First-principles data

Formula, Space group, System, Theory, Remark, Result
Ir5In3, "Cmmm, orthorhombic", "neutral V_Ir (site 1 of 3), 32-atom simulation cell", hybrid DFT (HSE06), -, density of electronic states g(E) within roughly 0.4 eV on either side of the Fermi level 0.469 states/eV per atom
Ti2MnPt2PdAl2, "P-4m2, tetragonal", -, optB88-vdW, -, density of electronic states g(E) within roughly 0.4 eV on either side of the Fermi level 0.546 states/eV per atom
WPt3Ag2, "P4/mmm, tetragonal", -, DFT (LDA), -, density of electronic states g(E) within roughly 0.4 eV on either side of the Fermi level 0.629 states/eV per atom
Ca2Cu4ZnSi3, "P-4m2, tetragonal", -, DFT (r2SCAN), -, density of electronic states g(E) within roughly 0.4 eV on either side of the Fermi level 0.373 states/eV per atom
Ta5VSn2, "P-4m2, tetragonal", "Hf_V, 1 out of 4", DFT (r2SCAN), -, density of electronic states g(E) within roughly 0.4 eV on either side of the Fermi level 0.980 states/eV per atom
Ta4AlC3 MAX phase, -, "O_C (site 2 of 2), 16.7% O substitution", DFT (PBEsol), "doubtful: the cells may differ in a second way, such as a distortion that only some of them made, so their differences needn't come from the stated change", density of electronic states g(E) within roughly 0.4 eV on either side of the Fermi level 0.353 states/eV per atom
Ti3WAl2, "P4/mmm, tetragonal", "Re_W, 1 out of 4", DFT (r2SCAN), -, density of electronic states g(E) within roughly 0.4 eV on either side of the Fermi level 0.638 states/eV per atom
Ba2CuN2, I4/mmm, "neutral B interstitial, 25-atom cell", vdW-DF3-opt1, -, density of electronic states g(E) within roughly 0.4 eV on either side of the Fermi level 0.402 states/eV per atom
LaRh2CoB, "P4/mmm, tetragonal", "neutral Co_La, 30-atom simulation cell", vdW-DF-cx, -, density of electronic states g(E) within roughly 0.4 eV on either side of the Fermi level 0.722 states/eV per atom; spin polarisation of the electronic states near the Fermi level -55.53 %; total magnetization of the cell 8.72 Bohr magnetons; largest local magnetic moment (spin contribution) 2.252 Bohr magnetons
Sc2PAs, R-3m, "Sb substituting for P, 1 in 13", DFT (PBEsol), -, density of electronic states g(E) within roughly 0.4 eV on either side of the Fermi level 0.167 states/eV per atom
SnSi6C4Ge3, "P1, triclinic", -, hybrid DFT (HSE06), -, density of electronic states g(E) within roughly 0.4 eV on either side of the Fermi level 0.109 states/eV per atom
TaSi2, "P3212, trigonal", "Sb_Si, 1 out of 18", DFT (PBEsol), -, density of electronic states g(E) within roughly 0.4 eV on either side of the Fermi level 0.310 states/eV per atom
FeCoPd4Ni5, "Cm, monoclinic", -, DFT (r2SCAN), -, density of electronic states g(E) within roughly 0.4 eV on either side of the Fermi level 0.840 states/eV per atom; spin polarisation of the electronic states near the Fermi level -66.43 %; largest local magnetic moment (spin contribution) 3.275 Bohr magnetons; enthalpy of mixing ΔH_mix from the C2/m end members Co2Pd4Ni5 and Fe2Pd4Ni5 -4.818 meV atom⁻¹
CuZnBi, -, "Ge_Bi in a sheet, 1 out of 8", DFT (PBEsol), -, density of electronic states g(E) within roughly 0.4 eV on either side of the Fermi level 0.280 states/eV per atom
C15 HfMo2, -, "neutral V_Mo, 24-atom simulation cell", DFT (r2SCAN), -, density of electronic states g(E) within roughly 0.4 eV on either side of the Fermi level 0.746 states/eV per atom
W4MoC5, P-6m2, "Ti substituting for W (site 1 of 2), 1 in 16", hybrid DFT (HSE06), -, density of electronic states g(E) within roughly 0.4 eV on either side of the Fermi level 0.183 states/eV per atom
NiTi, "P31m, trigonal", -, DFT (PBEsol), -, density of electronic states g(E) within roughly 0.4 eV on either side of the Fermi level 1.171 states/eV per atom; largest local magnetic moment (spin contribution) 0.001 Bohr magnetons
Ni7AgB4, "Imma, orthorhombic", intermediate pair configuration, DFT (PBEsol), -, density of electronic states g(E) within roughly 0.4 eV on either side of the Fermi level 0.592 states/eV per atom; pair binding energy (negative = bound) -0.184 eV
Ti3Ge2, P4/mbm, "neutral Ge-on-Ti antisite (4-fold site), 30-atom cell", OFR2, -, density of electronic states g(E) within roughly 0.4 eV on either side of the Fermi level 0.710 states/eV per atom
Nb2MoSi, "P42/mmc, tetragonal", -, DFT (r2SCAN), -, density of electronic states g(E) within roughly 0.4 eV on either side of the Fermi level 0.628 states/eV per atom; Voigt–Reuss–Hill shear modulus 117.9 GPa; Hill Young's modulus EH 298.9 GPa; elastic tensor component C11 387.5 GPa; elastic tensor component C12 132.2 GPa; elastic tensor component C13 117.1 GPa
V4Cr, "R-3m, rhombohedral", "neutral v_V (14-fold site), 35-atom simulation cell", DFT (PBEsol), -, density of electronic states g(E) within roughly 0.4 eV on either side of the Fermi level 1.358 states/eV per atom
SrLaRu2Si2, "P4mm, tetragonal", "neutral Ru_La, 24-atom simulation cell", DFT (PBEsol), -, density of electronic states g(E) within roughly 0.4 eV on either side of the Fermi level 0.720 states/eV per atom
ordered Ag3In0.5Al0.5, "R-3, rhombohedral", -, DFT (PBEsol), -, density of electronic states g(E) within roughly 0.4 eV on either side of the Fermi level 0.264 states/eV per atom
Hf3Zr6N, "Cmc21, orthorhombic", -, rev-vdW-DF2, -, density of electronic states g(E) within roughly 0.4 eV on either side of the Fermi level 0.840 states/eV per atom